Calculated properties

With r²SCAN+rVV10 shifted to the HSE06 gap, we obtain for K3CePu2S6 (space group C2/m) a static refractive index n(0) of 2.10, an electronic part of the relative permittivity (εel) of 4.39, an index of refraction at 589 nm of 2.19, a long-wavelength refractive-index anisotropy of 0.197, an optical anisotropy Δn (589 nm) of 0.268 and an E_onset (direct absorption, α = 1/μm) of 2.53 eV.
With r²SCAN+U+rVV10 shifted to the HSE06 gap, we obtain for MnBr2 (space group R-3m) a static refractive index n(0) of 1.95, an electronic part of the relative permittivity (εel) of 3.80, an index of refraction at 589 nm of 1.99, a long-wavelength refractive-index anisotropy of 0.044, an optical anisotropy Δn (589 nm) of 0.049 and an Abbe number (νd) of 30.
With r²SCAN shifted to the HSE06 gap, we obtain for RbNa2NpO5 (space group Immm) a static refractive index n(0) of 1.87, an electronic part of the relative permittivity (εel) of 3.51, an index of refraction at 589 nm of 1.93, a long-wavelength refractive-index anisotropy of 0.053, an optical anisotropy Δn (589 nm) of 0.037 and an Abbe number (νd) of 20.
Calculations on RbSmO2 (space group R-3m) with r²SCAN shifted to the HSE06 gap yield a static refractive index n(0) of 1.85, an electronic part of the relative permittivity (εel) of 3.42, an index of refraction at 589 nm of 1.88, a long-wavelength refractive-index anisotropy of 0.075, an optical anisotropy Δn (589 nm) of 0.081 and an Abbe number (νd) of 38.